Crystal & Space group & Theory & Result \\
\hline
Lu$_2$Ge$_2$O$_7$ & P4$_1$2$_1$2, #92 & r2SCAN & effective mass of conduction electrons within the a–b plane 0.46 mₑ; effective mass of electrons along the crystallographic c axis 0.37 mₑ \\
RbNbOBr$_4$ & C2, #5 & r²SCAN+rVV10 & effective mass of electrons along the crystallographic c axis 1.1 mₑ; electron effective mass along b 5.8 mₑ; m$_e$* (⊥ bc) 21 mₑ \\
C$_{14}$H$_{13}$BrN$_2$PdS & P$\bar{1}$, #2 & r²SCAN+rVV10 & conduction-band effective mass at 2° from the a axis 4.2 mₑ \\
talc-1A (Mg$_3$Si$_4$O$_{10}$(OH)$_2$) & - & r²SCAN+rVV10 & electron effective mass m$_e$* (14° off the b-axis) 0.47 mₑ; effective mass of conduction electrons along a direction inclined 15° to the reciprocal lattice vector a* 0.48 mₑ; effective mass of electrons at an angle of 3° to the normal of the ab plane 0.54 mₑ \\
Ba$_6$ZnMn$_2$Cl$_6$F$_{12}$ & P$\bar{3}$, #147 & r²SCAN+U & effective mass of conduction electrons within the a–b plane 1.1 mₑ; effective mass of electrons along the crystallographic c axis 0.91 mₑ \\
Al$_2$O$_3$ & R$\bar{3}$, #148 & r2SCAN & effective mass of conduction electrons within the a–b plane 0.40 mₑ; effective mass of electrons along the crystallographic c axis 0.43 mₑ \\
NaAlF$_4$ & Cmcm, #63 & r2SCAN & a-axis electron effective mass 0.58 mₑ; electron effective mass along b 0.59 mₑ; effective mass of electrons along the crystallographic c axis 0.59 mₑ \\
SrV(AsO$_4$)$_2$ & C2/m, #12 & r²SCAN+U & conduction-band effective mass at 2° from the a axis 5.0 mₑ; electron effective mass along b 7.3 mₑ; effective mass of electrons at an angle of 2° to the normal of the ab plane 39 mₑ \\
K$_2$(NH$_3$)H$_2$ & Cm, #8 & r²SCAN+rVV10 & electron effective mass m$_e$* at 9° to [10$\bar{1}$] 1.1 mₑ; electron effective mass along b 1.5 mₑ; effective mass of electrons at an angle of 20° to the normal of the ab plane 1.5 mₑ \\
C15H14FNO4 & Pc & r²SCAN+rVV10 & electron effective mass at 3° from the c axis 5.0 mₑ; electron effective mass along b 16 mₑ; effective mass of conduction electrons along a direction inclined 3° to the reciprocal lattice vector a* 36 mₑ \\
Rb$_3$Cd$_2$FeCl$_9$ & C2/m, #12 & r²SCAN+U+rVV10 & effective mass of electrons at an angle of 11° to the normal of the ab plane 0.33 mₑ; effective mass of electrons in the plane perpendicular to that direction 0.31 mₑ \\
Rb2AlH5 & P4/mmm & r2SCAN & effective mass of conduction electrons within the a–b plane 0.55 mₑ; effective mass of electrons along the crystallographic c axis 0.51 mₑ \\
Zn$_2$FeV$_3$O$_{11}$ & P$\bar{1}$, #2 & r²SCAN+U & electron effective mass along b 15 mₑ \\
CuNbO$_3$ & C2/m, #12 & r2SCAN & electron effective mass along b 1.5 mₑ; conduction-band effective mass at 33° from the a axis 8.0 mₑ; effective mass of electrons at an angle of 33° to the normal of the ab plane 50 mₑ \\
CuScSnS4 & Imma & r2SCAN & a-axis electron effective mass 0.15 mₑ; effective mass of electrons along the crystallographic c axis 0.21 mₑ; electron effective mass along b 0.34 mₑ \\
KFePO$_4$ & P2$_1$/c, #14 & r²SCAN+U & electron effective mass at 5° from the c axis 11 mₑ; electron effective mass along b 12 mₑ; effective mass of conduction electrons along a direction inclined 5° to the reciprocal lattice vector a* 12 mₑ \\